Simulation summary

| Compound | Symmetry | Case | Functional | Longitudinal modulus, as AMSET was given it [GPa] |
|---|---|---|---|---|
| Tl3ScSi2Te6 | P-31c | temperature: 600, bands: hse06, carriers: electrons, doping: 19 | strained cells' stresses (r²SCAN+rVV10) | 46 |
| Rb₂CdZn₂Sn₂Sb₆ | I4̄2m | temperature: 600, bands: hse06, carriers: holes, doping: 19 | strained cells' stresses (r²SCAN) | 67 |
| InSbSe | Pm | - | strained cells' stresses (r²SCAN+rVV10) | 36 |
| CuZnAuSiTe₄ | I4̄ | temperature: 600, bands: hse06, carriers: electrons, doping: 19 | strained cells' stresses (r²SCAN+rVV10) | 93 |
| PbSnGe2Te4 | R3m | temperature: 600, bands: hse06, carriers: electrons, doping: 19 | strained cells' stresses (r²SCAN+rVV10) | 65 |
| HgZnAs4 | P41 | temperature: 600, bands: hse06, carriers: electrons, doping: 19 | strained cells' stresses (r²SCAN+rVV10) | 96 |
| Ga₂Te₅ | Cmc2₁ | - | strained cells' stresses (r²SCAN+rVV10) | 37 |
| In2Te4S | P-1 | temperature: 300, bands: hse06, carriers: electrons, doping: 19 | strained cells' stresses (r²SCAN+rVV10) | 35 |
| V₂O₅ | P4/n | temperature: 900, carriers: electrons, doping: 19 | strained cells' stresses (r²SCAN+rVV10) | 90 |
| Sc₃Au₃Sb₄ | I4̄3d | temperature: 600, bands: hse06, carriers: holes, doping: 19 | strained cells' stresses (r²SCAN+rVV10) | 146 |
| ScSiTe₃ | R3̄ | temperature: 900, bands: hse06, carriers: electrons, doping: 19 | strained cells' stresses (r²SCAN+rVV10) | 50 |
| CuAuAl₂Te₄ | I4̄2m | temperature: 600, bands: hse06, carriers: electrons, doping: 19 | strained cells' stresses (r²SCAN) | 87 |
| SnP₂ | P4̄2₁m | temperature: 900, bands: hse06, carriers: holes, doping: 19 | strained cells' stresses (r²SCAN+rVV10) | 77 |
| Co₄Sn₃Ge₃Te₆ | R3̄ | temperature: 300, bands: hse06, carriers: electrons, doping: 19 | strained cells' stresses (r²SCAN) | 161 |
| Sr₂SbI | R3̄m | temperature: 900, bands: hse06, carriers: electrons, doping: 19 | strained cells' stresses (r²SCAN+rVV10) | 47 |
| NaInSb₄ | Pnma | temperature: 600, bands: hse06, carriers: electrons, doping: 19 | strained cells' stresses (r²SCAN) | 38 |
| KInSb₄ | Pnma | temperature: 600, bands: hse06, carriers: electrons, doping: 19 | strained cells' stresses (r²SCAN) | 40 |
| NaZnSnSb | P212121 | temperature: 600, bands: hse06, carriers: holes, doping: 19 | strained cells' stresses (r²SCAN) | 72 |
| In4Se5 | C2 | temperature: 600, carriers: electrons, doping: 19 | strained cells' stresses (r²SCAN+rVV10) | 50 |
| Cd2Se3S | Pm | - | strained cells' stresses (r²SCAN+rVV10) | 84 |
| 6H-GaP | - | temperature: 300, bands: hse06, carriers: holes, doping: 19 | strained cells' stresses (r²SCAN) | 165 |
| ZnSb₂ | P4₁2₁2 | temperature: 600, bands: hse06, carriers: electrons, doping: 19 | strained cells' stresses (r²SCAN) | 77 |
| kesterite Ag₂ZnSnTe₄ | - | temperature: 900, bands: hse06, carriers: holes, doping: 19 | strained cells' stresses (r²SCAN+rVV10) | 67 |
| Si₂Te₃ | C2 | temperature: 600, bands: hse06, carriers: electrons, doping: 19 | strained cells' stresses (r²SCAN+rVV10) | 32 |
| Ca₂Pb | Pnma | temperature: 600, bands: hse06, carriers: electrons, doping: 19 | strained cells' stresses (r²SCAN) | 55 |
| Tl₄Si₂Te₅Se | P1̄ | - | strained cells' stresses (r²SCAN+rVV10) | 39 |
| NbFeSb | F-43m | temperature: 300, bands: hse06, carriers: electrons, doping: 19 | strained cells' stresses (r²SCAN) | 298 |
| Zr₃Pt₃Sb₄ | I4̄3d | - | strained cells' stresses (r²SCAN) | 207 |
| CuScOSe | P4/nmm | temperature: 600, bands: hse06, carriers: holes, doping: 21 | strained cells' stresses (r²SCAN) | 150 |
| La₃AlPo₆ | Cmc2₁ | temperature: 900, carriers: holes, doping: 19 | r²SCAN | 54 |
| Li₅SrMgBi₂Sb | R3m | temperature: 600, bands: hse06, carriers: holes, doping: 19 | strained cells' stresses (r²SCAN+rVV10) | 65 |
| Mg₇Sn₂Sb₂ | R3̄m | temperature: 300, bands: hse06, carriers: electrons, doping: 19 | strained cells' stresses (r²SCAN+rVV10) | 79 |